H/Si(110), band of the Si-H stretch of SiH bonded to Ge and two Si (one mode per cell) at the reacting site after the step H* + H* → H2(g) (at two bonded surface atoms (Si-H and Ge-H)), 1.3 nm² cell by GGA-PBEsol (remark: not checked against measurements; the product may have lower forms) → infrared intensity I⊥ (per cell, field perpendicular to the surface plane) 8.6 km/mol
Q³ α-cristobalite SiO2(101) surface (4.9 SiOH nm⁻²), band of the Si-O stretch of OH bonded to Si (mixed with the motion of the slab's own bonds; bend of OH bonded to Si; 3 modes per cell) at the reacting site after the step Hf-O-H* + HfCl4 → Hf-O-HfCl3* + HCl (earlier: HfCl4 binds at O-H and loses Cl as HCl, then H2O replaces the grafted group's Cl with OH, releasing HCl (three times)), 1.6 nm² cell by GGA-PBEsol (remark: not checked against measurements; the product may have lower forms) → infrared intensity I⊥ (per cell, field perpendicular to the surface plane) 29 km/mol